crystal; symmetry; system; theory; remark; result
atomic silicon adsorbed on rhodium (111) with silicon preadsorbed at 9.9 atoms/nm²; -; surface cell area 1.01 nm²; optB88-vdW//rev-vdW-DF2; the same calculation in rev-vdW-DF2 missed its lab check on clean surfaces; "formation energy (against SiH4(g) and H2(g)) -0.45 eV; change in adsorption energy from the clean surface (positive if weaker) 0.92 eV"
Ru solute at the bcc Mo Σ17(530)[001] STGB; -; substitutional (Mo replaced), solute loading 3.46 atoms per nm²; PBEsol + Landauer transport; "the same calculation in r2SCAN missed its lab check on pure metals' clean boundaries; the solute changed the boundary's structure; may not be converged"; "specific resistance added to the clean boundary's -0.057 fΩ m²; specific resistance 0.754 fΩ m²; mean electron reflection probability 48.3 %; Landauer conductance per area 0.6397 ×10¹⁵ S/m²"
adsorption of MoO2Cl2 on Ta-terminated θ-TaN(0001) (bare); -; associative (non-dissociative) adsorption at 1.12 nm⁻²; r2SCAN+rVV10; "partly dissociated, with a bond stretched by over 18%; the surface is metastable, as it has a lower form; at best metastable, as a reacted form is lower in r2SCAN+rVV10"; "deformation energy of the surface 0.57 eV; deformation energy of the adsorbate 6.40 eV; interaction energy of the deformed adsorbate and surface -14.07 eV; nonlocal dispersion term of the adsorption energy -0.74 eV; zero-point energy change on adsorption 0.02 eV; highest harmonic wavenumber of the adsorbate 708 cm-1"
HCOOH on fully dehydroxylated α-quartz SiO2(0001), closed by siloxane bridges; -; associative (non-dissociative) adsorption at 0.70 nm⁻²; r2SCAN+rVV10; -; "shortest nonbonded distance from adsorbate H to surface O 2.33 Å; largest change in C-O bond length on adsorption -0.007 Å; largest change in O-H bond length on adsorption 0.003 Å; largest change in C-H bond length on adsorption 0.001 Å"
an isolated pair of neutral In and Hg atoms; -; lowest electronic state found, relative to the separate atoms; scalar-relativistic Hartree-Fock; not checked against measurements; "interaction energy (1.5 Å apart) 41.84 eV; interaction energy (1.6 Å apart) 27.97 eV; interaction energy (1.8 Å apart) 12.73 eV; interaction energy (2 Å apart) 5.873 eV; interaction energy (2.2 Å apart) 2.769 eV; interaction energy (2.4 Å apart) 1.335 eV"
Ti8C5; R-3m; -; RPBE//rev-vdW-DF2; not checked against measurements; "harmonic free energy of formation at 200 °C -0.718 eV/atom; harmonic free energy of formation at 300 °C -0.714 eV/atom; harmonic free energy of formation at 400 °C -0.709 eV/atom"
electron-induced dipolar dissociation of gaseous CrO2Br2 into O⁻ and CrOBr2⁺; -; -; PBE0-D3(BJ)//ωB97X-D3(BJ); "not checked against measurements; the double hybrid and the other functionals disagree"; thermochemical threshold energy at 0 K 12.36 eV
gas-phase dissociative ionization e⁻ + SnMeCl2 → SnMeCl⁺ + Cl + 2 e⁻; -; -; ωB97M-V//ωB97X-D3(BJ); not checked against measurements; thermochemical threshold energy at 0 K 11.06 eV